Calculated properties

Compound	Space group	Case	Method	Remark	Lattice thermal conductivity at 300 K (1e17 defects/cm³) [W/(m K)]	Lattice thermal conductivity at 300 K (1e18 defects/cm³) [W/(m K)]	Lattice thermal conductivity at 300 K (1e19 defects/cm³) [W/(m K)]	Lattice thermal conductivity at 300 K (1e20 defects/cm³) [W/(m K)]	Lattice thermal conductivity at 300 K (1e21 defects/cm³) [W/(m K)]
monoclinic HfO$_{2}$	P2$_{1}$/c	substitutional phosphorus on the oxygen site, mean over crystal directions, net defect charge +1, phosphorus displaced on relaxation to a quasi-interstitial position by the empty threefold oxygen site, scattering by free electrons and holes omitted	PBEsol (partly with r²SCAN force constants) + T-matrix and Boltzmann transport	the same calculation in r2SCAN missed its lab check on dopants that give free carriers; the defect's scattering is probably a little low; the host's anharmonic force constants fit less well than usual	13.1	13.1	12.6	9.91	4.91